Computed values

* the reaction MoBr2* → MoBr* + Br* on Si-terminated Mo5Si3(110): rev-vdW-DF2 dTS(Mo-Br), breaking bond 3.88 Å, imaginary frequency of the transition state (magnitude, rigid slab) 41 1/cm, transition-state net Bader charge of the adsorbate -0.78 e, ZPE difference between transition state and initial state -0.01 eV